First-principles data

Crystal; Symmetry; Case; Method; Remark; Result
non-polar orthorhombic (Pbcn) HfO2 with Se on 6.25% of the anion sites; -; fully relaxed Hf₃₂O₆₀Se₄ supercell; r2SCAN+rVV10; -; crystal volume per cation-sublattice site 37.75 Å^3
θ-CuAl2; I4/mcm; Hf on Al's site; DFT-r2SCAN; not checked against measurements; "lowest eigenvalue of the elastic dipole tensor (positive for lattice expansion) -0.3 eV; second-largest principal component of the elastic dipole tensor (positive if the defect expands the lattice) 3.9 eV; largest principal value of the elastic dipole tensor (positive for lattice expansion) 9.4 eV"
isolated neutral Ar–Se atom pair; -; unrestricted formalism, lowest electronic state obtained; scalar-relativistic r2SCAN; -; "net number of unpaired electrons at 0.2 Å 2; net number of unpaired electrons at 0.25 Å 2; net number of unpaired electrons at 0.3 Å 2; net number of unpaired electrons at 0.35 Å 2; net number of unpaired electrons at 0.4 Å 2; net number of unpaired electrons at 0.45 Å 2"
monoclinic HfO₂; P2₁/c, monoclinic; vacancy–Si defect pair (Va_Hf–Si_Hf), ground-state configuration in each charge state; DD-r2SCAN; "the supercell may bias an open shell's anisotropy; not checked against measurements"; "lowest eigenvalue of the elastic dipole tensor in charge state -3, with the Fermi level at the VBM (positive for lattice expansion) 2.6 eV; intermediate principal value of the force dipole tensor (elastic dipole, positive for dilation of the crystal) in the -3 charge state, EF at the valence band top 6.1 eV; largest principal value of the elastic dipole tensor in charge state -3 with the Fermi level at the VBM (positive for lattice expansion) 18.4 eV"
W(211) slab; -; -; DFT-PBEsol; -; d-band centre of top-layer W with respect to EF -0.02 eV
gas-phase dissociative electron attachment e⁻ + Ti(C5Me5)(OMe) → Ti(OMe)⁻ + C5Me5; -; -; r2SCAN-D4//ωB97X-D3(BJ); not checked against measurements; reaction threshold energy from thermochemistry at 0 K 3.62 eV
amorphous TiO₂ surface with an OH density of 4.1 nm⁻²; -; trichloro(cyclopentadienyl)hafnium adsorbed, 1.46 nm² periodic slab model; ωB97M-V//r2SCAN+rVV10; "not checked against measurements; one patch of a glass that a learned potential made"; adsorption energy for molecular (undissociated) adsorption, negative if favourable -1.93 eV
BCl(NH₂) + Cl channel of gas-phase BCl₂(NH₂) dissociation; -; -; CCSD(T)//ωB97X-D3(BJ); not checked against measurements; bond cleavage energy at 0 K 5.15 eV
gas-phase ion-pair formation e⁻ + InH2(NMe3) → InH2⁻ + NMe3⁺ + e⁻; -; -; CCSD(T)//ωB97X-D3(BJ); not checked against measurements; reaction threshold energy from thermochemistry at 0 K 7.25 eV
the 180° domain wall on (10-10) in wurtzite Al0.833Sc0.083B0.083N; -; the zigzag inversion boundary IDB*, one random arrangement of 216 sites; LDA on r2SCAN+rVV10 geometries; "not checked against measurements; the walls aren't all flat"; "DW energy 263 mJ/m²; mean DW migration barrier, planar wall, per step 478 mJ/m²"
gas-phase reaction AsH2(SMe) → AsH + MeSH; -; -; ωB97M-V//PBE0-D3(BJ); "not checked against measurements; the products need a change of spin"; "Δ‡H at 298 K (one step) 180.4 kJ/mol; activation Gibbs energy ΔG‡ at 298 K and 1 bar for a single step 177 kJ/mol; activation Gibbs energy ΔG‡ at 500 K and 1 bar for a single step 176 kJ/mol; activation Gibbs energy ΔG‡ at 700 K and 1 bar for a single step 175 kJ/mol"
F-terminated α-quartz SiO₂(0001) (9.7 F/nm²); -; "etch step (*O)SiF3 + HF(g) + HF(g) → *OH + HF(g) + SiF4(g) (HF breaking the last Si-O back bond, with a second HF as the proton's relay; once the site has reacted with 1 HF), lateral cell size: 1.44 nm²"; HSE06-D3(BJ)//r2SCAN+rVV10 with a ωB97M-V cluster correction; not checked against measurements; "energy of the separated products relative to the separated reactants -0.08 eV; E(adsorbed products) − E(separated reactants) -0.86 eV; total desorption energy of the two gaseous products 0.78 eV"
SiH3(NiPr2) adsorbed on hydroxylated α-Al2O3(0001), with 15.3 bridging OH per nm²; -; coverage 0.73 per nm², intact; r2SCAN+rVV10; not checked against measurements; adsorption energy, defined as E(adsorbate/surface) − E(surface) − E(free adsorbate) -0.68 eV
amorphous AlF3; -; ligand transfer F* + Si(CH3)4 → CH3* + SiF(CH3)3, which hands CH3 to a top Al atom (originally bonded to 5 F), 1.39 nm² cell; r2SCAN+rVV10; one site of one small amorphous model; "atomic charge of the reacting Al atom at the transition state from Bader analysis 2.62 e; atomic charge of the reacting F atom at the transition state from Bader analysis -0.91 e; atomic charge of the reacting Si atom at the transition state from Bader analysis 2.91 e; atomic charge of the reacting C atom at the transition state from Bader analysis -0.77 e"
InGaZnO₄ (amorphous, low density, 5.24 g/cm³); -; "O atom (bonded to 1 In, 1 Ga and 1 Zn; 3.08 Å from the defect) at an O vacancy holding one H (charge +1; as H on metal; the missing O was bonded to 1 In, 1 Ga and 1 Zn; nearest metals Zn at 1.9 Å, In at 2.2 Å, Zn at 2.7 Å, Ga at 2.9 Å and In at 3.2 Å)"; DFT-r2SCAN; "not checked against measurements; a learned potential made the glass; without the cell's charged background, about 0.2 eV higher per unit of positive charge; with the core hole its sign may differ"; "O 1s XPS binding energy shift (initial-state approximation) referenced to the mean of all O sites in the defect-free film 0.35 eV; O 1s binding energy shift in the initial-state approximation, relative to the same atom without the defect -0.04 eV"
Mg-substituted polar orthorhombic Hf₀.₅Zr₀.₅O₂ with Mg on 3.12% of cation sites and 1.56% of the O sites vacant to compensate it; -; (111) layer strained biaxially by 0%, random alloy modelled by a single Zr₁₆Hf₁₅MgO₆₃ SQS, no domain walls, long axis as 1 and polarization direction as 3, fluorite taken as the nonpolar reference; r2SCAN+rVV10; not checked against measurements; "C44 86 GPa; C55 84 GPa; C66 121 GPa"
the reaction MoO2Br2* → MoO2Br* + Br* on Mo(110) precovered with 10.7 Si per nm²; -; 1.12 nm² cell; optB88-vdW//rev-vdW-DF2; "the same calculation in rev-vdW-DF2 missed its lab check on clean surfaces' barriers; no saddle, as the path falls straight to the products; the top lies below the separated reactants or products"; top of the proposed energy profile, with the gas-phase reactant as the zero of energy -2.36 eV
formation of the HfCl⁺/F⁻ ion pair in electron collisions with free HfFCl molecules; -; -; PBE0-D3(BJ)//ωB97X-D3(BJ); not checked against measurements; reaction threshold energy from thermochemistry at 0 K 10.45 eV
bare Cu(111) surface; -; reaction RuO4 → RuO3* + O*, 0.88 nm² periodic slab model; RPBE//r2SCAN+rVV10; "r2SCAN+rVV10 missed its lab check on barriers; a higher saddle may lie on the way"; "transition-state energy relative to the adsorbed state 0.74 eV; energy of the transition state with respect to the separated reactants -0.23 eV"
amorphous Al₂O₃/monolayer MoS₂ stack; -; "O atom (bonded to 4 Al at 1.87 to 2.25 Å; 3.1 Å into the amorphous Al2O3 from the interface) in a stack"; r2SCAN ΔSCF on HSE06+D3(BJ) geometries; "atoms' shifts narrowly missed their lab check; one small model of the interface"; O 1s binding energy shift relative to the average inside the amorphous Al₂O₃ -0.51 eV
interstitial hydrogen in amorphous gallium zinc oxide (Ga:Zn = 2:1); -; -; DFT-HSE06; "a learned potential made the glass; not checked against measurements"; "standard deviation over sites of the lowest single-hop barrier for proton transfer to another O, charge +1 0.36 eV; standard deviation across sites of the minimum activation energy for a single hop of H from a metal to a hydroxyl, in the -1 charge state 0.45 eV"
gas-phase conversion of TiF₄ to Ti(NH₂NH)F₃ via protonolysis by N₂H₄ with release of HF; -; -; PW6B95-D3(BJ)//ωB97X-D3(BJ); "the same calculation in ωB97M-V missed its lab check on activation energies; the saddle lies below the separated products"; enthalpy barrier at 298 K with respect to the free reactants on the singlet potential energy surface 31.9 kJ/mol
Cu segregant at the Al-terminated Mo(110)/α-Al₂O₃(0001) coincidence interface; -; areal solute density 1/0.77 nm⁻², commensurate 11:4 surface cells, θ = 7.1°, ε(Al₂O₃) = 2.4%, -3.9%; DFT-PBEsol; "not checked against measurements; an idealized interface, with no sites tried inside the Al2O3; the cell's two interfaces act on each other across the thin layer"; min E_seg vs. substitutional solute in bulk Mo (E_seg < 0: segregation favored) -1.42 eV
gaseous [HfBr4]2; -; -; PBE0-D3(BJ); -; "molecular dipole moment 0.30 D; E_HOMO -8.45 eV; calculated HOMO–LUMO gap 5.54 eV; zero-point energy (ZPE) 18.3 kJ/mol; standard entropy S° at 298 K 653 J/(mol K); strongest IR band position (harmonic) 263 cm^-1"